| Crystal | Symmetry | Case | Theory | Result |
|---|---|---|---|---|
| ZrZn3 | P63/mmc | - | r2SCAN meta-GGA | density of states within about 0.4 eV of the Fermi level 0.372 states/eV per atom |
| Ti3Pd5 | #123 | - | SG4 | density of states within about 0.4 eV of the Fermi level 0.788 states/eV per atom |
| MgZrPtPd | #216 | point defect In_Mg, 1 in 8 | DFT (PBEsol) | density of states within about 0.4 eV of the Fermi level 0.598 states/eV per atom |
| HfZrSe3Te | #164 | - | TM | density of states within about 0.4 eV of the Fermi level 0.228 states/eV per atom |
| Rh7In3 | P-1 | neutral Rh vacancy (site 4 of 4), 30-atom cell | r2SCAN meta-GGA | density of states within about 0.4 eV of the Fermi level 1.027 states/eV per atom |
| Zr3NO | R-3 | - | vdW-DF3-opt1 | density of states within about 0.4 eV of the Fermi level 0.456 states/eV per atom |
| Nb2W2S5Te3 | #156 | neutral point defect S_Te (site 2 of 3), 36-atom cell | r2SCAN+D3(BJ)-ATM | density of states within about 0.4 eV of the Fermi level 0.424 states/eV per atom |
| NbWCo4 | #164 | point defect Zr_Nb, 1 in 6 | HISS | density of states within about 0.4 eV of the Fermi level 0.709 states/eV per atom |
| purple plague (AuAl2) | - | point defect W_Al, 1 in 16 | HSE06 hybrid DFT | density of states within about 0.4 eV of the Fermi level 0.221 states/eV per atom |
| Mg7AgSi4 | P-1 | close pair | r2SCAN meta-GGA | density of states within about 0.4 eV of the Fermi level 0.249 states/eV per atom; interaction energy of the pair (negative for attraction) 0.102 eV |
| AgSn2Sb | R-3m | - | BEEF-vdW | density of states within about 0.4 eV of the Fermi level 0.457 states/eV per atom |
| InBi4Te7 | P-3m1 | W substituting for Bi (site 1 of 2), 25% W | rVV10 | density of states within about 0.4 eV of the Fermi level 0.508 states/eV per atom |